crystal & symmetry & system & functional & result \\
\hline
monoclinic Na₂Li₂NpO₅ & Cm, No. 8 & - & HISS & calculated E_gap 5.09 eV \\
trigonal In₂Ga₂N₃As & P3m1, No. 156 & (11-20) surface, d_slab = 3.5 Å & GGA-PBEsol & electron affinity χ 3.77 eV \\
Sc2CF2 & R-3m & - & r²SCAN+D3(BJ) & volume 13.0 Å³ per atom \\
cubic Fr₂LiInCl₆ & Fm-3m, No. 225 & Si substitutional on In, 1/4 substitution & B3PW91 & calculated max. energy gap near EF 2.650 eV; calculated energy gap between occupied and unoccupied states 1.263 eV; net spin magnetization integrated over the cell 1 μB; maximum site-projected spin moment 0.281 μB \\